Simulation summary

the hcp Ru(0001) / 7.1 N atoms per nm² / fcc Rh(111) junction, listed from the bottom up, strained by up to 0.3%, close-packed rows parallel by DFT-r2SCAN (remark: an idealized interface) -> mean Bader charge of the interlayer's N atoms -0.91 e, shortest N-Ru distance 1.90 Å, shortest N-Rh distance 1.88 Å
hcp Ru(0001) / about 5 Å of melt-quenched TaN / hcp Ru(0001) junction, energetically most favorable of 3 small supercell samples, bottom-to-top layer order, in-plane alignment with close-packed rows parallel by DFT-r2SCAN (remark: a learned potential made the glass) -> mean Bader charge of the interlayer's N atoms -1.60 e, mean Bader charge of the interlayer's Ta atoms 1.89 e